crystal & case & method & remark & result \\
\hline
α-cristobalite SiO₂(101) slab bearing 4.9 single silanols (≡Si-OH) per square nanometer of surface & band of the bend of OH bonded to Si (the higher in wavenumber of 2 such; one mode per cell) at the reacting site after the step O-Hf(C5H5)(OH)2* + H2O → O-Hf(OH)3* + CpH (earlier: HfCp(NMe2)3 binds at O-H and loses NMe2 as HNMe2, then H2O replaces the grafted group's NMe2 with OH, releasing HNMe2 (twice)), 1.6 nm² surface cell & r²SCAN+rVV10 & not checked against measurements; the product may have lower forms & infrared intensity per cell for polarization perpendicular to the surface 39 km/mol \\
bare Ru(0001) & band of the skeletal bend at W bonded to five F and three Ru (mixed with the Ru-F stretch of F bonded to Ru and W; the higher in wavenumber of 2 such; one mode per cell) at the reacting site before the step WF5* → WF4* + F* (earlier: WF6 dissociates at its bond to F), 1.0 nm² cell & r²SCAN+rVV10 & not checked against measurements & infrared intensity per cell for polarization perpendicular to the surface 0.0 km/mol \\
bare (111)-oriented Rh & band of the wag of NH2 bonded to N and Rh (mixed with the bend of NH bonded to N and two Rh; one mode per cell) at the reacting site after the step N2H4 → NHNH2* + H* (N2H4 dissociates at a bond to H), 1.0 nm² surface cell & rev-vdW-DF2 & not checked against measurements; the product may have lower forms & infrared intensity per cell for polarization perpendicular to the surface 22 km/mol \\
HfO₂ (amorphous, surface OH: 6.7 nm⁻²) & band of the bend of OH bonded to two Hf (the 2nd highest in wavenumber of 5 such; one mode per cell) at the reacting site after the step O-H* + O-HfCl3* → (O)2HfCl2* + HCl (earlier: HfCl4 binds at O-H and loses Cl as HCl), 1.2 nm² surface cell & r²SCAN+rVV10 & not checked against measurements; one small patch, and a learned potential made the glass; the product may have lower forms & infrared intensity per cell for polarization perpendicular to the surface 1.9 km/mol \\
bare (111)-oriented Ir & band of the C-C stretch of CH3 bonded to C (one mode per cell) at the reacting site before the step Et* + H* → C2H6 (earlier: C2H6 dissociates at a bond to H), 1.0 nm² surface cell & DFT-PBEsol & not checked against measurements & infrared intensity per cell for polarization perpendicular to the surface 1.8 km/mol \\
otherwise H-covered Si0.75Ge0.25(001)-2×1 & band of the rock of SiH3 bonded to Si (mixed with the motion of the slab's own bonds; 4 modes per cell) at the reacting site after the step Si2H6(g) → SiH3* + SiH3* (at the two atoms of one dimer (bare Si and bare Si)), 2.4 nm² cell & DFT-PBEsol & not checked against measurements; the product may have lower forms; rough, from few k-points & infrared intensity per cell, sum of the two in-plane polarizations 45 km/mol \\
NH₂/NH-terminated β-Si₃N₄(0001) (6.0 NH₂ nm⁻², 6.0 NH nm⁻²) & band of the Mo-N stretch of N bonded to Mo and Si (mixed with the twist of NH2 bonded to two Si; Si-N stretch of N bonded to Mo and Si; one mode per cell) at the reacting site after the step N-H* + MoCl5 → N-MoCl4* + HCl, 1.5 nm² surface cell & rev-vdW-DF2 & not checked against measurements; other bonds also changed, which the equation doesn't show; the product may have lower forms & infrared intensity per cell for polarization perpendicular to the surface 180 km/mol \\
OH-terminated monoclinic ZrO₂(001) (7.5 bridging OH nm⁻²) & band of the antisymmetric Zr-O stretch of OH bonded to two Zr (2 modes per cell) at the reacting site after the step O-H* + HfCl4 → O-HfCl3* + HCl, 1.1 nm² surface cell & rev-vdW-DF2 & not checked against measurements; the product may have lower forms; less sure, as it couples to atoms that were held & infrared intensity per cell for polarization perpendicular to the surface 9.7 km/mol \\
Ge(110) slab with H atoms on the remaining surface sites & band of the antisymmetric P-H stretch of PH2 bonded to Ge (one mode per cell) at the reacting site after the step PH3(g) → PH2* + H* (at two bonded surface atoms (bare Ge and bare Ge)), 1.4 nm² surface cell & rev-vdW-DF2 & not checked against measurements; the product may have lower forms & infrared intensity per cell for polarization perpendicular to the surface 0.1 km/mol \\
hydroxyl-covered (0001) facet of hexagonal-phase La₂O₃ (10.0 OH/nm²) & band of the O-H stretch of hydrogen-bonded OH bonded to two La and Mo (one mode per cell) at the reacting site after the step O-H* + MoO2Cl2 → O-MoO2Cl* + HCl, 1.2 nm² surface cell & rev-vdW-DF2 & not checked against measurements; one of several forms of this termination; the product may have lower forms & infrared intensity per cell for polarization perpendicular to the surface 0.0 km/mol \\
bare (110)-oriented W & band of the skeletal bend at W bonded to S and 10 W (mixed with the skeletal bend at S bonded to C and three W; W-S stretch of S bonded to C and three W; one mode per cell) at the reacting site after the step EtSH → SEt* + H* (EtSH dissociates at a bond to H), 1.1 nm² surface cell & r²SCAN+rVV10 & not checked against measurements; the product may have lower forms & infrared intensity per cell for polarization perpendicular to the surface 0.0 km/mol \\
Si(110) slab with H atoms on the remaining surface sites & band of the bend of SiH bonded to three Si (2 modes per cell) at the reacting site after the step Cl* + H* → HCl(g) (at two top atoms that face each other across a trough (Ge-Cl and Ge-H)), 1.3 nm² surface cell & r²SCAN+rVV10 & not checked against measurements; the product may have lower forms & infrared intensity per cell for polarization perpendicular to the surface 1.1 km/mol \\
hydroxyl-covered α-Al₂O₃(1-102) with terminal OH at 4.1/nm² and bridge-bonded OH at 4.1/nm² & band of the antisymmetric Si-C stretch of CH3 bonded to Si (mixed with the rock of CH3 bonded to Si; one mode per cell) at the reacting site after the step O-H* + SiMe3(NMe2) → O-SiMe3* + HNMe2, 1.2 nm² surface cell & DFT-PBEsol & not checked against measurements; the product may have lower forms; rough, from few k-points & infrared intensity per cell, sum of the two in-plane polarizations 0.4 km/mol \\
AlN(10-10), with one NH2 on each top Al and one H on each top N & band of the Al-N stretch of NH bonded to Al and Hf (mixed with the bend of NH bonded to Al and Hf; twist of NH2 bonded to Al and Hf; one mode per cell) at the reacting site before the step N-H* + N-Hf(NH2)3* → (N)2Hf(NH2)2* + NH3 (earlier: HfCl4 binds at N-H and loses Cl as HCl, then NH3 replaces the grafted group's Cl with NH2, releasing HCl (three times)), 0.9 nm² cell & DFT-PBEsol & not checked against measurements; another conformer than in r2SCAN+rVV10 & infrared intensity per cell for polarization perpendicular to the surface 110 km/mol \\
InGaZnO₄ (amorphous, surface OH: 6.9 nm⁻²) & band of the antisymmetric Si-H stretch of SiH2 bonded to two O (one mode per cell) at the reacting site after the step O-SiH2(NEt2)* + H2O → O-SiH2(OH)* + HNEt2 (earlier: SiH2(NEt2)2 binds at O-H and loses NEt2 as HNEt2), 1.2 nm² surface cell & r²SCAN+rVV10 & not checked against measurements; one small patch, and a learned potential made the glass; the product may have lower forms & infrared intensity per cell for polarization perpendicular to the surface 69 km/mol \\
(2×1)-reconstructed Si₀.₅Ge₀.₅(100) surface with each dimer atom capped by a single H & band of the bend of SiH bonded to two Ge and Si (4 modes per cell) at the reacting site before the step Si-H* + Hf(NMe2)4 → Si-Hf(NMe2)3* + HNMe2, 1.2 nm² surface cell & DFT-PBEsol & not checked against measurements; one random arrangement of the alloy & infrared intensity per cell for polarization perpendicular to the surface 0.4 km/mol \\
OH-terminated 4H-SiC(0001) (one OH per surface Si atom) & band of the bend of OH bonded to Si (the higher in wavenumber of 2 such; one mode per cell) at the reacting site after the step O-H* + SiMe3(NMe2) → O-SiMe3* + HNMe2, 1.0 nm² surface cell & rev-vdW-DF2 & not checked against measurements; an idealized termination; the product may have lower forms & infrared intensity per cell for polarization perpendicular to the surface 0.1 km/mol \\